First-principles data

Si(110) with a single hydrogen atom chemisorbed on each first-layer silicon atom, etch step (*Si)(*SiH)2SiH + Cl2(g) → (*Si)(*SiH)SiHCl + *SiHCl (Cl2 breaking the Si-Si chain bond), in-plane cell area of 1.25 nm² by r²SCAN+rVV10 => zero-point correction to the reaction energy (from the separated reactants to the product) 0.08 eV